Compound	Space group	System	Functional	Remark	Result	experimental value
Sc₂TaMn	Imm2, No. 44	-	DFT (PBEsol)	-	volume 17.9 A^3/atom	-
RbCl2	I4/mmm	-1.5% biaxial strain in the (110) plane	DFT (r2SCAN)	-	calculated smallest valence-to-conduction band gap at the same k-point 2.699 eV	-
CdZn₂HgSe₃Te	Cm, No. 8	Cm order with 50% unlike pairs	hybrid DFT (HSE06)	-	E_f -0.62 eV per atom	-
RbBe4As3	P4/mmm	-	AM05	-	CBM effective mass 0.38 m_0	-
LiFeBr₂I₂	C2, No. 5	-1.5% biaxial strain in the (001) plane	hybrid DFT (HSE06)	-	CBM effective mass 7.55 m_0	-
SnSi₃O₈	C2, No. 5	+3% biaxial strain in the (001) plane	HSE06@PBE	doubtful: the cell's symmetry or starting geometry may have kept it from a lower structure	calculated band-gap energy 5.40 eV	-
Ag₆Si₂O₇	P2/c, No. 13	+1.5% uniaxial strain along [010]	DFT (r2SCAN)	-	energy at which optical absorption first reaches 10 per micrometre 2.196 eV; 589 nm reflectivity 19.00 %; 589 nm refractive index 2.463; imaginary part of the refractive index at 589 nm 0.414; 193 nm refractive index 1.883; imaginary part of the refractive index at 193 nm 0.937	-
TiMoPt₄Ag₂	P4̄m2, No. 115	-	hybrid DFT (HSE06)	-	electronic density of states near the Fermi level (within about 0.2 eV) 0.256 states/eV per atom; spin polarization ratio near the Fermi energy 77.38 %; largest local magnetic moment (spin contribution) 2.752 μB	-
C₄H₁₂F₄O₂Se₂Sn₂	P1̄, No. 2	at 2 GPa	B1WC	-	calculated smallest valence-to-conduction band gap at the same k-point 4.922 eV	-
Ti₄C₂AsSe	P6̄m2, No. 187	-	PBEsol+SOC	-	electronic density of states near the Fermi level (within about 0.2 eV) 0.460 states/eV per atom	-
AgSn2Sb	R-3m	-1% biaxial strain in the (0001) plane	DFT (r2SCAN)	-	out-of-plane strain normal to (0001) 1.488 %	-
AlB2-type CrB₂	P6/mmm, No. 191	+3% biaxial strain in the (0001) plane	DFT (LDA)	-	net magnetization 0.00 Bohr magnetons per atom	-
LuBiC3N6	R3	-1% biaxial strain in the (0001) plane	DFT (r2SCAN)	-	E_strained − E_unstrained 1.182 meV/atom; mean in-plane stress (negative in compression) -0.855 GPa	-
TiAgAl₃	P3m1, No. 156	at 20 GPa	DFT (LDA)	-	electronic density of states near the Fermi level (within about 0.2 eV) 0.572 states/eV per atom	-
cadmoselite (CdSe)	-	-	GAM	-	calculated smallest valence-to-conduction band gap at the same k-point 0.515 eV	band gap = 1.74 eV (α, 298 K)
As₂S₂Se	R3m, No. 160	+0.5% biaxial strain in the (0001) plane	PBEsol+D3	-	hole effective mass (harmonic mean over directions) 0.449 m_0	-
Sc₅RuAg₄	P4/mmm, No. 123	-	SCAN	-	electronic density of states near the Fermi level (within about 0.2 eV) 0.659 states/eV per atom	-
V6CrMn	Cmmm	at 5 GPa	DFT (PBEsol)	-	electronic density of states near the Fermi level (within about 0.2 eV) 1.254 states/eV per atom	-
La₃RuSi	Pm3̄m, No. 221	-	DFT (PBEsol)	without LO-TO splitting	maximum zone-center phonon frequency (no LO-TO splitting) 145 cm⁻¹	-
Pt3ZnSb2	Cmcm	-	MACE-MPA-0 (machine-learned potential)	-	E_f -0.43 eV per atom	-
In₅GaNAs₅	Cm, No. 8	at 6 GPa	DFT (r2SCAN)	-	calculated band-gap energy 0.00 eV	-
Mg₄CdHgBe₂Se₈	Pm, No. 6	-	hybrid DFT (HSE06)	-	calculated band-gap energy 2.07 eV	-
HgBe₃S₃Te	P3m1, No. 156	-	DFT (PBEsol)	-	volume 18.7 A^3/atom	-
KHg₂PSe₄	I222, No. 23	-	DFT (PBEsol)	-	calculated band-gap energy 0.31 eV	-
Ba₃Sc₂Bi₄	C2/m, No. 12	-1.5% biaxial strain in the (100) plane	WC	doubtful	hole effective mass (harmonic mean over directions) 0.686 m_0	-
Rb₄CsH₅	R3̄m, No. 166	-	SevenNet-0 (machine-learned potential)	-	volume 29.1 A^3/atom	-
VI₃	C2/m, No. 12	-	r2SCAN+D3(BJ)	-	E_f -0.96 eV per atom	VI3 (phase not stated): formation enthalpy = -67 kcal/mol (298 K)
TaCu3Al	Cmcm	-	DFT (r2SCAN)	-	compression modulus 174 GPa	-
La₂Hf₂O₅Se₂	I4/mmm, No. 139	-0.75% biaxial strain in the (001) plane	DFT (r2SCAN)	-	out-of-plane strain normal to (001) 0.920 %	-
Li₂Ba₂SbBi	P6̄m2, No. 187	-	PET-MAD-S 1.6 (machine-learned potential)	-	Hill shear modulus 22.32 GPa; Young's modulus (Voigt–Reuss–Hill average) 52.84 GPa; second-order elastic constant C11 62.07 GPa; second-order elastic constant C12 10.33 GPa; second-order elastic constant C13 16.53 GPa; second-order elastic constant C33 41.93 GPa	-
Fe₂AuNi₄	Imm2, No. 44	-	DFT (PBEsol)	-	net magnetization 1.12 Bohr magnetons per atom	-
Nb₇Ge	Pm3̄, No. 200	-	hybrid DFT (HSE06)	-	volume 17.6 A^3/atom	-